Formula & Symmetry & Case & Theory & Remark & Result \\
\hline
Ru(0001) (clean surface) & - & bis(ethylcyclopentadienyl)ruthenium adsorbed, cell footprint 1.01 nm² & rev-vdW-DF2//r2SCAN+rVV10 & this method missed its lab check on desorption; crowded by its periodic images; the adsorbed molecule has a nearly broken bond & energy of molecular adsorption, with negative values meaning bound -2.21 eV \\
Mo(110) (clean surface) & - & MoO2Cl2 adsorbed on a full inhibitor layer of 1-hexyne (bound by BuCCH → C6H9* + ½ H2; 5.9 per nm²), less one molecule per cell,, cell footprint 1.54 nm² & optB88-vdW//r2SCAN+rVV10 & not checked against measurements; it binds more strongly between the inhibitors & energy of molecular adsorption, with negative values meaning bound -0.73 eV \\
amorphous SiO2 with 4.1 OH per nm² & - & reaction O-H* + Ru(tmm)(CO)3 → O-Ru(CO)3(tmm·H)* (Ru(tmm)(CO)3 = tricarbonyl(trimethylenemethane)ruthenium) at a full inhibitor layer of 2,2,6,6-tetramethyl-3,5-heptanedione (enol) (bound by Hthd + OH* → C11H19O2* + H2O; 1.4 per nm²), less one molecule per cell,, 1.45 nm² cell & optB88-vdW//r2SCAN+rVV10 & not checked against measurements; one patch of a glass that a learned potential made; the slab has a lower form & ETS − E(separated reactants) 0.01 eV; barrier height measured from the adsorbed state 1.05 eV; shift of the transition-state energy by the inhibitor, inhibited less uninhibited surface, each at its best site 0.11 eV; ΔE_rxn (separated reactants → adsorbed products) -1.16 eV \\
gaseous As(SiH3)2 & - & name: bis(silyl)arsenic & ωB97M-V//ωB97X-D3(BJ) & - & energy change of the cation on relaxation from the neutral geometry (with rearrangement) -0.83 eV; energy change on structural relaxation of the anion after vertical electron attachment -0.21 eV \\
β-Si3N4(0001) with 6.0 NH2 and 6.0 NH per nm² & - & band of the symmetric Mo-Cl stretch of Cl bonded to Mo (one mode per cell) at the reacting site before the step N-MoCl4* + NH3 → N-MoCl3(NH2)* + HCl (earlier: MoCl5 binds at N-H and loses Cl as HCl; one surface proton had also moved), 1.5 nm² cell & PBEsol & such values missed their lab check in r2SCAN+rVV10; less sure, as it couples to atoms that were held & harmonic vibrational wavenumber ν̃ 348 cm^-1 \\
In2O3 in the amorphous state & - & metal with a share of the trapped electrons at an O vacancy (charge 0) & r2SCAN ΔSCF & not checked against measurements; a learned potential made the glass; most sites may ionize in a larger cell; some sites aren't minima in HSE06; some sites include a lasting rearrangement of the glass & mean In 3d core-level binding-energy shift over 21 In sites (relative to the In mean in the defect-free film) -0.27 eV; minimum In 3d core-level shift (CLS) across 21 In sites, referenced to the mean In binding energy in the defect-free film -0.84 eV; XPS binding-energy shift of In 3d from the indium average in the defect-free film (highest value among 21 sites where the probed atom is In) 0.21 eV; In 3d binding energy shift scatter (1σ, 21 sites where the selected atom is In) 0.22 eV; In 3d ⟨ΔEb⟩ over the 4 sites with bonds to 3 O (zero at the mean In binding energy of the film without defects) -0.46 eV; In 3d ⟨ΔEb⟩ over the 11 sites with bonds to 4 O (zero at the mean In binding energy of the film without defects) -0.24 eV \\
gas-phase reaction Cu(iPr-amd) → Cu(CH3) + CH3CH(CH3)NC(CH3)NCHCH3 & - & iPr-amd: N,N'-diisopropylacetamidinate & CCSD(T)//PBE0-D3(BJ) & not checked against measurements & ΔH_rxn at 298 K 150.0 kJ/mol \\
amorphous indium zinc oxide with an atomic In:Zn ratio of 1:2 & - & In atom (neighbours O at 2.04, 2.05, 2.15 and 2.15 Å; nearest metal In at 2.86 Å; 4.06 Å from the defect) at an O vacancy (charge +1; the missing O was bonded to 2 In and 2 Zn; nearest metals Zn at 2.1 Å, Zn at 2.2 Å, In at 2.3 Å, In at 2.6 Å and Zn at 3.3 Å) & LAK on r2SCAN geometries & a learned potential made the glass; it may ionize in a larger cell; this form is never the stable one in HSE06 & integrated s spin density within the atom's PAW sphere 0.042 electrons; p component of the local spin magnetization in the PAW sphere 0.035 electrons; local d spin magnetization in the PAW sphere 0.011 electrons \\
CO2 adsorbed on bare cubic TaN(100), distorted & - & coverage 0.65 per nm², intact & rev-vdW-DF2 & the same calculation in r2SCAN+rVV10 missed its lab check; the thin slab distorts; the surface is metastable, as it has a lower form; a bond of the surface opens & ΔE_ads (negative means binding) -1.79 eV \\
α-Al2O3 & R-3c & interstitial W & HSE06 & a lower state may be missing; spin-orbit coupling matters here, and is left out; less sure for a partly filled d or f shell; the host's gap may be too narrow; the guest may have taken a host atom's site; this method missed its lab check & (5+/4+) defect level above the top of the valence band 1.90 eV; (5+/4+) defect level below the bottom of the conduction band 6.21 eV; (4+/3+) defect level above the top of the valence band 3.08 eV; (4+/3+) defect level below the bottom of the conduction band 5.03 eV; (3+/2+) defect level above the top of the valence band 4.62 eV; (3+/2+) defect level below the bottom of the conduction band 3.49 eV \\
amorphous In-Ga-Zn-O (In:Ga:Zn = 5:1:6) & - & In atom (neighbours O at 2.05, 2.07 and 2.12 Å; nearest metal Zn at 2.73 Å; 1.63 Å from the defect) with the most spin in its sphere at an O vacancy (charge +1; the missing O was bonded to 1 In and 3 Zn; nearest metals In at 1.6 Å, Zn at 2.0 Å, Zn at 2.2 Å, Zn at 2.6 Å and Zn at 3.0 Å) & r2SCAN & a learned potential made the glass; this form is never the stable one in HSE06 & integrated s spin density within the atom's PAW sphere 0.083 electrons; p component of the local spin magnetization in the PAW sphere 0.081 electrons; local d spin magnetization in the PAW sphere 0.008 electrons \\
gas-phase formation of Si(CH2CH3)(CH3)3 and ZnH(C2H5) from SiH(CH3)3 and Zn(C2H5)2 via ligand exchange & - & - & ωB97X-D3(BJ) & - & r_Si–C (new bond in product 1) 1.88 Å; first-product Mayer bond order for the newly created Si–C bond 1.07; Hirshfeld partial charge on the Si atom of the first product 0.38 e; length of the newly formed Zn–H bond in the second product 1.54 Å; Mayer's bond order for the new zinc-hydrogen bond in the second-listed product 0.94; q_Hirshfeld(Zn) in product 2 0.41 e \\